First-principles data

binary-encounter-Bethe (BEB) theory on Hartree-Fock orbitals with an ωB97M-V threshold predicts that gaseous P(CF3) (name: (trifluoromethyl)phosphorus) (remark: not checked against measurements) has a total ionization cross section at an incident electron energy of 100 eV of 7.19 Å², a total ionization cross section at an incident electron energy of 200 eV of 6.27 Å², a total ionization cross section at an incident electron energy of 500 eV of 4.01 Å² and a total ionization cross section at an incident electron energy of 1000 eV of 2.52 Å².

binary-encounter-Bethe (BEB) theory on Hartree-Fock orbitals with an ωB97M-V threshold predicts that gaseous AlCl2(hfac) (name: dichloro(hexafluoroacetylacetonato)aluminium) (remark: not checked against measurements) has a total ionization cross section at an incident electron energy of 100 eV of 21.8 Å², a total ionization cross section at an incident electron energy of 200 eV of 19.0 Å², a total ionization cross section at an incident electron energy of 500 eV of 12.1 Å² and a total ionization cross section at an incident electron energy of 1000 eV of 7.59 Å².

binary-encounter-Bethe (BEB) theory on Hartree-Fock orbitals with an ωB97M-V threshold gives gaseous AlBr3(C2H4) (name: tribromo(ethylene)aluminium) (remark: not checked against measurements) a total ionization cross section at an incident electron energy of 100 eV of 17.9 Å², a total ionization cross section at an incident electron energy of 200 eV of 13.5 Å², a total ionization cross section at an incident electron energy of 500 eV of 7.61 Å² and a total ionization cross section at an incident electron energy of 1000 eV of 4.53 Å².

binary-encounter-Bethe (BEB) theory on Hartree-Fock orbitals with an ωB97M-V threshold gives gaseous IrO2H (name: hydridodioxoiridium) (remark: not checked against measurements; Hartree-Fock's electronic state may differ from DFT's) a total ionization cross section at an incident electron energy of 100 eV of 7.23 Å², a total ionization cross section at an incident electron energy of 200 eV of 6.24 Å², a total ionization cross section at an incident electron energy of 500 eV of 3.93 Å² and a total ionization cross section at an incident electron energy of 1000 eV of 2.45 Å².

binary-encounter-Bethe (BEB) theory on Hartree-Fock orbitals with an ωB97M-V threshold gives gaseous ZrH3(SH) (name: trihydrido(sulfanyl)zirconium) (remark: not checked against measurements; Hartree-Fock's electronic state may differ from DFT's) a total ionization cross section at an incident electron energy of 100 eV of 9.11 Å², a total ionization cross section at an incident electron energy of 200 eV of 6.89 Å², a total ionization cross section at an incident electron energy of 500 eV of 3.91 Å² and a total ionization cross section at an incident electron energy of 1000 eV of 2.34 Å².

binary-encounter-Bethe (BEB) theory on Hartree-Fock orbitals with an ωB97M-V threshold predicts that gaseous LaCl3(OH2) (name: aquatrichlorolanthanum) (remark: not checked against measurements; Hartree-Fock's electronic state may differ from DFT's) has a total ionization cross section at an incident electron energy of 100 eV of 16.0 Å², a total ionization cross section at an incident electron energy of 200 eV of 12.5 Å², a total ionization cross section at an incident electron energy of 500 eV of 7.21 Å² and a total ionization cross section at an incident electron energy of 1000 eV of 4.34 Å².

binary-encounter-Bethe (BEB) theory on Hartree-Fock orbitals with an ωB97M-V threshold predicts that gaseous CuF(OH) (name: fluoro(hydroxo)copper) (remark: not checked against measurements; Hartree-Fock's electronic state may differ from DFT's) has a total ionization cross section at an incident electron energy of 100 eV of 5.52 Å², a total ionization cross section at an incident electron energy of 200 eV of 5.16 Å², a total ionization cross section at an incident electron energy of 500 eV of 3.56 Å² and a total ionization cross section at an incident electron energy of 1000 eV of 2.34 Å².

binary-encounter-Bethe (BEB) theory on Hartree-Fock orbitals with an ωB97M-V threshold predicts that gaseous GaHCl2 (name: dichlorohydridogallium) (remark: not checked against measurements) has a total ionization cross section at an incident electron energy of 100 eV of 9.03 Å², a total ionization cross section at an incident electron energy of 200 eV of 7.16 Å², a total ionization cross section at an incident electron energy of 500 eV of 4.31 Å² and a total ionization cross section at an incident electron energy of 1000 eV of 2.67 Å².

binary-encounter-Bethe (BEB) theory on Hartree-Fock orbitals with an ωB97M-V threshold gives gaseous TaF4(NH2) (name: amidotetrafluorotantalum) (remark: not checked against measurements; Hartree-Fock's electronic state may differ from DFT's) a total ionization cross section at an incident electron energy of 100 eV of 9.10 Å², a total ionization cross section at an incident electron energy of 200 eV of 8.37 Å², a total ionization cross section at an incident electron energy of 500 eV of 5.53 Å² and a total ionization cross section at an incident electron energy of 1000 eV of 3.52 Å².

binary-encounter-Bethe (BEB) theory on Hartree-Fock orbitals with an ωB97M-V threshold predicts that gaseous WF5(NHtBu) (name: (tert-butylamido)pentafluorotungsten) (remark: not checked against measurements; Hartree-Fock's electronic state may differ from DFT's) has a total ionization cross section at an incident electron energy of 100 eV of 18.9 Å², a total ionization cross section at an incident electron energy of 200 eV of 16.6 Å², a total ionization cross section at an incident electron energy of 500 eV of 10.5 Å² and a total ionization cross section at an incident electron energy of 1000 eV of 6.60 Å².

binary-encounter-Bethe (BEB) theory on Hartree-Fock orbitals with an ωB97M-V threshold gives gaseous ZnMeBr (name: bromo(methyl)zinc) (remark: not checked against measurements) a total ionization cross section at an incident electron energy of 100 eV of 9.69 Å², a total ionization cross section at an incident electron energy of 200 eV of 7.69 Å², a total ionization cross section at an incident electron energy of 500 eV of 4.67 Å² and a total ionization cross section at an incident electron energy of 1000 eV of 2.92 Å².

binary-encounter-Bethe (BEB) theory on Hartree-Fock orbitals with an ωB97M-V threshold predicts that gaseous BCl2Br (name: bromodichloroborane) (remark: not checked against measurements) has a total ionization cross section at an incident electron energy of 100 eV of 10.7 Å², a total ionization cross section at an incident electron energy of 200 eV of 8.25 Å², a total ionization cross section at an incident electron energy of 500 eV of 4.71 Å² and a total ionization cross section at an incident electron energy of 1000 eV of 2.82 Å².

binary-encounter-Bethe (BEB) theory on Hartree-Fock orbitals with an ωB97M-V threshold gives gaseous CrO2Br2 (name: dibromodioxochromium) (remark: not checked against measurements; its ionization threshold is unsure; Hartree-Fock's electronic state may differ from DFT's) a total ionization cross section at an incident electron energy of 100 eV of 11.8 Å², a total ionization cross section at an incident electron energy of 200 eV of 9.66 Å², a total ionization cross section at an incident electron energy of 500 eV of 5.85 Å² and a total ionization cross section at an incident electron energy of 1000 eV of 3.60 Å².

binary-encounter-Bethe (BEB) theory on Hartree-Fock orbitals with an ωB97M-V threshold predicts that gaseous GaCl2(OMe) (name: dichloro(methoxo)gallium) (remark: not checked against measurements) has a total ionization cross section at an incident electron energy of 100 eV of 12.3 Å², a total ionization cross section at an incident electron energy of 200 eV of 10.1 Å², a total ionization cross section at an incident electron energy of 500 eV of 6.15 Å² and a total ionization cross section at an incident electron energy of 1000 eV of 3.82 Å².

binary-encounter-Bethe (BEB) theory on Hartree-Fock orbitals with an ωB97M-V threshold predicts that gaseous OEt (name: ethoxyl radical) (remark: not checked against measurements; a structure keeps a stray imaginary mode) has a total ionization cross section at an incident electron energy of 100 eV of 6.48 Å², a total ionization cross section at an incident electron energy of 200 eV of 5.36 Å², a total ionization cross section at an incident electron energy of 500 eV of 3.24 Å² and a total ionization cross section at an incident electron energy of 1000 eV of 1.99 Å².

binary-encounter-Bethe (BEB) theory on Hartree-Fock orbitals with an ωB97M-V threshold predicts that gaseous C2HF (name: fluoroacetylene) (remark: not checked against measurements) has a total ionization cross section at an incident electron energy of 100 eV of 4.75 Å², a total ionization cross section at an incident electron energy of 200 eV of 3.99 Å², a total ionization cross section at an incident electron energy of 500 eV of 2.46 Å² and a total ionization cross section at an incident electron energy of 1000 eV of 1.52 Å².

binary-encounter-Bethe (BEB) theory on Hartree-Fock orbitals with an ωB97M-V threshold predicts that gaseous TaCl4(OSiH3) (name: tetrachloro(siloxo)tantalum) (remark: not checked against measurements; Hartree-Fock's electronic state may differ from DFT's) has a total ionization cross section at an incident electron energy of 100 eV of 19.7 Å², a total ionization cross section at an incident electron energy of 200 eV of 15.5 Å², a total ionization cross section at an incident electron energy of 500 eV of 9.05 Å² and a total ionization cross section at an incident electron energy of 1000 eV of 5.47 Å².

binary-encounter-Bethe (BEB) theory on Hartree-Fock orbitals with an ωB97M-V threshold gives gaseous BH(OMe)2 (name: dimethoxyborane) (remark: not checked against measurements) a total ionization cross section at an incident electron energy of 100 eV of 10.1 Å², a total ionization cross section at an incident electron energy of 200 eV of 8.42 Å², a total ionization cross section at an incident electron energy of 500 eV of 5.12 Å² and a total ionization cross section at an incident electron energy of 1000 eV of 3.14 Å².

binary-encounter-Bethe (BEB) theory on Hartree-Fock orbitals with an ωB97M-V threshold gives gaseous POF2 (name: difluorooxophosphorus) (remark: not checked against measurements) a total ionization cross section at an incident electron energy of 100 eV of 5.39 Å², a total ionization cross section at an incident electron energy of 200 eV of 4.89 Å², a total ionization cross section at an incident electron energy of 500 eV of 3.19 Å² and a total ionization cross section at an incident electron energy of 1000 eV of 2.02 Å².

binary-encounter-Bethe (BEB) theory on Hartree-Fock orbitals with an ωB97M-V threshold gives gaseous GaH(OMe)2 (name: hydridodimethoxogallium) (remark: not checked against measurements) a total ionization cross section at an incident electron energy of 100 eV of 11.5 Å², a total ionization cross section at an incident electron energy of 200 eV of 9.72 Å², a total ionization cross section at an incident electron energy of 500 eV of 6.08 Å² and a total ionization cross section at an incident electron energy of 1000 eV of 3.82 Å².

binary-encounter-Bethe (BEB) theory on Hartree-Fock orbitals with an ωB97M-V threshold gives gaseous TaCl5(NH3) (name: amminepentachlorotantalum) (remark: not checked against measurements; its ionization threshold is unsure; Hartree-Fock's electronic state may differ from DFT's) a total ionization cross section at an incident electron energy of 100 eV of 20.7 Å², a total ionization cross section at an incident electron energy of 200 eV of 16.3 Å², a total ionization cross section at an incident electron energy of 500 eV of 9.47 Å² and a total ionization cross section at an incident electron energy of 1000 eV of 5.71 Å².

binary-encounter-Bethe (BEB) theory on Hartree-Fock orbitals with an ωB97M-V threshold gives gaseous c-C5H10 (name: cyclopentane) (remark: not checked against measurements) a total ionization cross section at an incident electron energy of 100 eV of 12.5 Å², a total ionization cross section at an incident electron energy of 200 eV of 9.92 Å², a total ionization cross section at an incident electron energy of 500 eV of 5.80 Å² and a total ionization cross section at an incident electron energy of 1000 eV of 3.51 Å².

binary-encounter-Bethe (BEB) theory on Hartree-Fock orbitals with an ωB97M-V threshold predicts that gaseous ZrCl4(py) (name: tetrachloro(pyridine)zirconium) (remark: not checked against measurements; Hartree-Fock's electronic state may differ from DFT's) has a total ionization cross section at an incident electron energy of 100 eV of 25.9 Å², a total ionization cross section at an incident electron energy of 200 eV of 20.6 Å², a total ionization cross section at an incident electron energy of 500 eV of 12.0 Å² and a total ionization cross section at an incident electron energy of 1000 eV of 7.29 Å².

binary-encounter-Bethe (BEB) theory on Hartree-Fock orbitals with an ωB97M-V threshold predicts that gaseous BMe2(OMe) (name: methoxydimethylborane) (remark: not checked against measurements) has a total ionization cross section at an incident electron energy of 100 eV of 11.6 Å², a total ionization cross section at an incident electron energy of 200 eV of 9.32 Å², a total ionization cross section at an incident electron energy of 500 eV of 5.53 Å² and a total ionization cross section at an incident electron energy of 1000 eV of 3.36 Å².

binary-encounter-Bethe (BEB) theory on Hartree-Fock orbitals with an ωB97M-V threshold predicts that gaseous MoO2EtCl (name: chloro(ethyl)dioxomolybdenum) (remark: not checked against measurements; Hartree-Fock's electronic state may differ from DFT's) has a total ionization cross section at an incident electron energy of 100 eV of 13.9 Å², a total ionization cross section at an incident electron energy of 200 eV of 11.5 Å², a total ionization cross section at an incident electron energy of 500 eV of 6.99 Å² and a total ionization cross section at an incident electron energy of 1000 eV of 4.29 Å².

binary-encounter-Bethe (BEB) theory on Hartree-Fock orbitals with an ωB97M-V threshold gives gaseous OAc (name: the neutral radical of the acetato ligand) (remark: not checked against measurements) a total ionization cross section at an incident electron energy of 100 eV of 6.52 Å², a total ionization cross section at an incident electron energy of 200 eV of 5.60 Å², a total ionization cross section at an incident electron energy of 500 eV of 3.49 Å² and a total ionization cross section at an incident electron energy of 1000 eV of 2.17 Å².

binary-encounter-Bethe (BEB) theory on Hartree-Fock orbitals with an ωB97M-V threshold gives gaseous GaMe2Cl (name: chlorodimethylgallium) (remark: not checked against measurements) a total ionization cross section at an incident electron energy of 100 eV of 11.6 Å², a total ionization cross section at an incident electron energy of 200 eV of 9.21 Å², a total ionization cross section at an incident electron energy of 500 eV of 5.53 Å² and a total ionization cross section at an incident electron energy of 1000 eV of 3.42 Å².

binary-encounter-Bethe (BEB) theory on Hartree-Fock orbitals with an ωB97M-V threshold predicts that gaseous Si(O)MeCl (name: chloro(methyl)oxosilicon) (remark: not checked against measurements) has a total ionization cross section at an incident electron energy of 100 eV of 9.51 Å², a total ionization cross section at an incident electron energy of 200 eV of 7.63 Å², a total ionization cross section at an incident electron energy of 500 eV of 4.50 Å² and a total ionization cross section at an incident electron energy of 1000 eV of 2.73 Å².

binary-encounter-Bethe (BEB) theory on Hartree-Fock orbitals with an ωB97M-V threshold predicts that gaseous FeOBr2 (name: dibromooxoiron) (remark: not checked against measurements; its ionization threshold is unsure; Hartree-Fock's electronic state may differ from DFT's) has a total ionization cross section at an incident electron energy of 100 eV of 10.8 Å², a total ionization cross section at an incident electron energy of 200 eV of 8.64 Å², a total ionization cross section at an incident electron energy of 500 eV of 5.18 Å² and a total ionization cross section at an incident electron energy of 1000 eV of 3.18 Å².

binary-encounter-Bethe (BEB) theory on Hartree-Fock orbitals with an ωB97M-V threshold predicts that gaseous BBr3(CO) (name: tribromo(carbonyl)boron) (remark: not checked against measurements) has a total ionization cross section at an incident electron energy of 100 eV of 14.8 Å², a total ionization cross section at an incident electron energy of 200 eV of 11.4 Å², a total ionization cross section at an incident electron energy of 500 eV of 6.53 Å² and a total ionization cross section at an incident electron energy of 1000 eV of 3.92 Å².

binary-encounter-Bethe (BEB) theory on Hartree-Fock orbitals with an ωB97M-V threshold predicts that gaseous SnF4(PH3) (name: tetrafluoro(phosphine)tin) (remark: not checked against measurements) has a total ionization cross section at an incident electron energy of 100 eV of 10.1 Å², a total ionization cross section at an incident electron energy of 200 eV of 8.91 Å², a total ionization cross section at an incident electron energy of 500 eV of 5.70 Å² and a total ionization cross section at an incident electron energy of 1000 eV of 3.58 Å².

binary-encounter-Bethe (BEB) theory on Hartree-Fock orbitals with an ωB97M-V threshold predicts that gaseous HfF4(OMe2) (name: (dimethyl ether)tetrafluorohafnium) (remark: not checked against measurements; Hartree-Fock's electronic state may differ from DFT's) has a total ionization cross section at an incident electron energy of 100 eV of 13.2 Å², a total ionization cross section at an incident electron energy of 200 eV of 11.8 Å², a total ionization cross section at an incident electron energy of 500 eV of 7.66 Å² and a total ionization cross section at an incident electron energy of 1000 eV of 4.83 Å².